First-principles data

Crystal  Symmetry  Case  Theory  Remark  Surface energy [J/m²]
Lu2O2Se  P6_3/mmc  (11-20)-oriented surface, thickness t = 5.6 Å  vdW-DF-cx  doubtful: it includes the strain energy of another functional's geometry  1.36
Mo4Sc3  I4/mmm  (100)-oriented surface, thickness t = 4.8 Å  BEEF-vdW  doubtful: it includes the strain energy of another functional's geometry  2.10
SnInBr3  R-3  (10-10)-oriented surface, thickness t = 4.5 Å  PET-OMAD-S (machine-learned potential)  -  0.09
ZnCd2MgSe4  P3m1  (11-20)-oriented surface, thickness t = 6.3 Å  r2SCAN+D3(BJ)  doubtful: it includes the strain energy of another functional's geometry  0.50
MnSrSb2  P4/nmm  (101)-oriented surface, thickness t = 4.1 Å  PBEsol  not the ground state  0.63
PtNa2S2  Immm  (010)-oriented surface, thickness t = 9.9 Å  PBEsol  -  0.52
Th2NSbO  I-4m2  (100)-oriented surface, thickness t = 8.0 Å  SCAN+rVV10  doubtful: it includes the strain energy of another functional's geometry  1.58
Rb5H3Cl2  C2/m  (010)-oriented surface, thickness t = 6.5 Å  HSE06  doubtful: the cells may differ in a second way, such as a distortion that only some of them made, so their differences needn't come from the stated change  0.23
Hg3MgS3Se  R3m  (11-20)-oriented surface, thickness t = 8.3 Å  PBEsol  -  0.28
BaRuP  P4/nmm  (101) surface, 7.4 Å film  MACE-MPA-0 (machine-learned potential)  -  0.70
pyrite PdN2  Pa-3  (001)-oriented surface, thickness t = 4.8 Å  PBEsol  doubtful: the cells may differ in a second way, such as a distortion that only some of them made, so their differences needn't come from the stated change  -0.19
TiZnBaSe4  P4/nbm  (100)-oriented surface, thickness t = 8.1 Å  vdW-DF-cx  doubtful: it includes the strain energy of another functional's geometry  0.34